## SiGe (F-43m) with Bi on 3.12% of the Si sites (7.3×10²⁰ cm⁻³), ordered alloy, periodic array of neutral dopants, at the undoped r2SCAN lattice, no spin-orbit coupling
TASK on r2SCAN geometries results
remark: the same calculation in HSE06 missed its lab check
calculated change in the band gap (undoped host with as many electrons in jellium): -0.025 eV
optical effective mass (undoped host with as many electrons in jellium): 0.352 m_e
unscreened plasma energy (undoped host with as many electrons in jellium): 1.69 eV

## Ru(0001), with a quarter layer of O in hcp hollows (2×2), etch step *Ru + *OH + HBr(g) → *Ru-Br + H2O(g) (HBr turning OH into H2O; once the site has reacted with 1 HBr), 1.01 nm² cell
r2SCAN+rVV10 results
remark: the reference surface relaxed to a lower form; the saddle covers only a later part of the step; the saddle may be that of another motion
Bader charge of the reacting O atom at the transition state: -1.19 e
Bader charge of the reacting Br atom at the transition state: -0.45 e
Bader charge of the reacting H atom at the transition state: 0.61 e

## the reaction Ta((CH3)3CN)(CH3NCH2)(N(CH3)2)2* → Ta((CH3)3CN)(N(CH3)2)2* + CH3NCH2* on Si-terminated TaSi2(10-12)
rev-vdW-DF2 results
remark: this method puts whole depositions too far uphill
reaction energy (each species adsorbed separately): -1.23 eV

## isolated neutral Ne–Sr diatomic system, lowest electronic state found, positive if the Sr end is positive
scalar-relativistic r2SCAN results
dipole moment (1.1 Å apart): -0.56 D
dipole moment (1.2 Å apart): -0.75 D
dipole moment (1.3 Å apart): -0.82 D
dipole moment (1.4 Å apart): -0.89 D
dipole moment (1.5 Å apart): -0.99 D
dipole moment (1.6 Å apart): -1.11 D

## CoCaSi (P4/nmm), r2SCAN structure
PBEsol + Boltzmann transport with a constant mean free path results
remark: the same calculation in r2SCAN missed its lab check; without dispersion, so weakly bound layers or chains may lie too far apart
apparent carrier density from the size of the mean Hall coefficient at 295 K: 2.72 ×10²² cm⁻³
Hall mobility at 295 K per nm of mean free path: 1.49 cm²/(V s)

## (2×1) Si(100) with H on every dimer atom, one each, etch step H2O2(g) → H2O (near the surface, with no covalent bond to it) + O (on a further Si and a further Si), with the surface's Si-Si parted (the first reaction of H2O2 near the Si-Ge back bond of (*Ge)2(*SiH)SiH; Ge in place of two of the site's Si neighbours), 1.18 nm² cell
transition-state theory on r2SCAN+rVV10 results
remark: this method missed its lab check on barriers; another bond may react more easily
log10 of the rate of crossing the barrier in s⁻¹ (from the gas at 1 Torr, per free site, 25 °C): -5.7
log10 of the rate of crossing the barrier in s⁻¹ (from the gas at 1 Torr, per free site, 250 °C): -2.4
log10 of the rate of crossing the barrier in s⁻¹ (from the gas at 1 Torr, per free site, 600 °C): -0.4
log10 of the rate constant of crossing the barrier in s⁻¹ (from the adsorbed state, 25 °C): 0.1
log10 of the rate constant of crossing the barrier in s⁻¹ (from the adsorbed state, 250 °C): 5.0
log10 of the rate constant of crossing the barrier in s⁻¹ (from the adsorbed state, 600 °C): 7.7

## gas-phase reaction CH3CH2SH + Si(O)(OSiH3)3 → CH2CH2SH + Si(OH)(OSiH3)3, second reactant: a molecular model of a non-bridging oxygen, which is an Si-O radical; surface modeled: silica
transition-state theory with Eckart tunneling on r2SCAN-D4//ωB97X-D3(BJ) results
remark: not checked against measurements; overstated, as the saddle lies below the reactants
log10 of the rate constant in cm³ molecule⁻¹ s⁻¹ (100 °C, high-pressure limit): -12.3
log10 of the rate constant in cm³ molecule⁻¹ s⁻¹ (200 °C, high-pressure limit): -13.3
log10 of the rate constant in cm³ molecule⁻¹ s⁻¹ (300 °C, high-pressure limit): -13.9
log10 of the rate constant in cm³ molecule⁻¹ s⁻¹ (400 °C, high-pressure limit): -14.2

## an isolated pair of neutral Kr and Nb atoms, lowest electronic state found
scalar-relativistic r2SCAN results
highest occupied orbital energy (0.3 Å apart): -4.26 eV
highest occupied orbital energy (0.35 Å apart): -4.03 eV
highest occupied orbital energy (0.4 Å apart): -4.38 eV
highest occupied orbital energy (0.45 Å apart): -5.54 eV
highest occupied orbital energy (0.5 Å apart): -4.96 eV
highest occupied orbital energy (0.6 Å apart): -4.10 eV

## the 180° domain wall on (31-40) in wurtzite ZnO, an IDB* with a kink every 3½ cells, whose step moves those kinks, at +4% biaxial strain across the polar axis
DFT (r2SCAN) results
remark: not checked against measurements
wall energy: 134.3 mJ/m²
barrier for the whole wall to move one step: 32.5 mJ/m²
change in polarization across the wall: 135.1 μC/cm²

## amorphous In-Ga-Zn oxide (In:Ga:Zn = 5:1:3), In atom (neighbours O at 2.14, 2.20, 2.21, 2.29 and 2.34 Å; H at 1.81 Å; nearest metal Zn at 2.96 Å; 1.81 Å from the defect) at interstitial H (charge -1; as H on metal; nearest metals In at 1.8 Å, In at 2.3 Å, In at 2.4 Å, Zn at 2.7 Å and In at 3.4 Å)
r2SCAN ΔSCF results
remark: not checked against measurements; a learned potential made the glass; usually not the lowest form at this charge; includes a lasting rearrangement of the glass; without the cell's charged background, about 0.2 eV higher per unit of positive charge
core-level In 3d binding-energy shift (relative to its element's mean in the defect-free film): -0.05 eV

## the gas-phase dissociative electron attachment e⁻ + GeH3(SMe) → GeH3 + SMe⁻
PBE0-D3(BJ)//ωB97X-D3(BJ) results
remark: not checked against measurements
thermochemical threshold energy at 0 K: 1.40 eV

## hydroxylated (101) face of α-cristobalite SiO₂ with 4.9 OH nm⁻² present as single silanols, band of the Si-O stretch of OH bonded to Si (mixed with the bend of OH bonded to Si; motion of the slab's own bonds; 5 modes per cell) at the reacting site before the step O-H* + HfCl4 → O-HfCl3* + HCl, 1.6 nm² cell
rev-vdW-DF2 results
mean length of the stretching bonds: 1.645 Å